formula	symmetry	theory	result
Si2ClF5	I4mm	evGW0@PBEsol	theoretical min. direct gap 7.926 eV
TiWCAs	P-6m2	SCAN	formation energy from the elements -0.49 eV/atom
Hg4ZnSe2Te3	I-4m2	r²SCAN+rVV10	atomic volume 31.1 Å³ per atom
VNi5	Cmmm	HISS	atomic volume 10.5 Å³ per atom